Calculated properties

OFR2 gives corundum-type V<sub>2</sub>O<sub>3</sub> (No. 167) (remark: doubtful: it includes the strain energy of another functional's geometry) a formation energy per atom of -2.45 eV per atom. Experiment gives it a formation enthalpy of -1238 kJ/mol (298 K).
r²SCAN predicts that Sb substituting for Mo in WC-type MoN (P-6m2) (12.5% Sb) has a density of electronic states g(E) within roughly 0.4 eV on either side of the Fermi level of 0.472 states/eV per atom.